DFT results

Q: What does r²SCAN+rVV10 give for Br5NbOV in P1?
A: The formation energy per atom is -1.40 eV per atom.

Q: What does r²SCAN+U give for pyrochlore Mn2O7Tb2?
A: The formation energy per atom is -2.91 eV per atom.

Q: What does LDA give for Al2Be3C8Si5 in R3m?
A: The formation energy per atom is -0.22 eV per atom.

Task: estimate the r²SCAN+rVV10 result for F5Li9O4Pd2 in Immm.
Answer: formation energy per atom -2.34 eV per atom

Task: estimate the r²SCAN+rVV10 result for alpha-Sr2CrO4 in I4/mmm.
Answer: formation energy per atom -2.88 eV per atom

Q: What does PBE give for AsPd8Pt in C2/m?
A: The formation energy per atom is -0.13 eV per atom.

Task: estimate the r2SCAN result for AlC2LiN4 in C2/c.
Answer: formation energy per atom -0.64 eV per atom

Q: What does r²SCAN+rVV10 give for Ta2O2N in P-3m1?
A: The formation energy per atom is -2.03 eV per atom.